| Crystal | Symmetry | System | Functional | Remark | Result |
|---|---|---|---|---|---|
| CoFe3Si4 | R3 | +3.6% biaxial strain in the (0001) plane | WC | - | DOS near E_F (about ±0.2 eV) 0.799 states/eV per atom; spin polarization near the Fermi level -12.41 %; maximum site-projected spin moment 0.750 μ_B |
| NbIrCo2 | Amm2 | -2% uniaxial strain along [010] | mBEEF | - | DOS near E_F (about ±0.2 eV) 0.713 states/eV per atom |
| PbPd2Sc2 | P4/mbm | +3% biaxial strain in the (110) plane, other dimensions held | r2SCAN-L | - | DOS near E_F (about ±0.2 eV) 0.559 states/eV per atom |
| CN2Sc6 | C2/m | - | vdW-DF3-opt1 | - | DOS near E_F (about ±0.2 eV) 0.623 states/eV per atom |
| SeSn | Pm-3m | on the lattice of SnTe | HSE06 | - | DOS near E_F (about ±0.2 eV) 0.247 states/eV per atom; average electron speed at the Fermi level 5.612 10⁵ m/s |
| Ir3Pd5 | P4/mmm | - | PBEsol | - | DOS near E_F (about ±0.2 eV) 1.559 states/eV per atom |
| AuPd3Sn6 | R-3m | - | HSEsol | - | DOS near E_F (about ±0.2 eV) 0.281 states/eV per atom |
| Co6BGa2 | P-62m | - | MVS | - | DOS near E_F (about ±0.2 eV) 1.206 states/eV per atom; spin polarization near the Fermi level -81.66 %; maximum site-projected spin moment 1.587 μ_B |
| Pt4RuTa | F-43m | - | r2SCAN | doubtful | DOS near E_F (about ±0.2 eV) 0.616 states/eV per atom |
| Ag8Ni | I4/mmm | +1.5% biaxial strain in the (001) plane | r2SCAN | - | DOS near E_F (about ±0.2 eV) 0.313 states/eV per atom; strain energy 1.564 meV/atom; average in-plane stress (tensile positive) 1.021 GPa |
| IrAl2 | Fm-3m | -2% uniaxial strain along [111] | LDA | - | DOS near E_F (about ±0.2 eV) 0.406 states/eV per atom; average electron speed at the Fermi level 8.609 10⁵ m/s; strain energy 3.035 meV/atom; applied uniaxial stress (σ > 0 for tension) -2.898 GPa |
| Mo4Ti3 | I4/mmm | at 10 GPa | r2SCAN+SOC | - | DOS near E_F (about ±0.2 eV) 0.975 states/eV per atom |
| Ti2InN | P63/mmc | -0.8% uniaxial strain along [1-100] | PBEsol | - | DOS near E_F (about ±0.2 eV) 0.542 states/eV per atom; strain energy 0.584 meV/atom; applied uniaxial stress (σ > 0 for tension) -1.731 GPa |
| AgNb3Ta2 | Cmmm | - | optB88-vdW | - | DOS near E_F (about ±0.2 eV) 1.052 states/eV per atom |
| La4Ni3Ru | Pmm2 | - | HSEsol | doubtful: it relaxed to a cell whose proportions differ from the given one's by over 8% | DOS near E_F (about ±0.2 eV) 0.565 states/eV per atom |
| Mg2HfPO6 | R3 | - | r2SCAN | doubtful: the average over energy may be far from the value at the Fermi level itself, and can even change the other way | DOS near E_F (about ±0.2 eV) 0.485 states/eV per atom |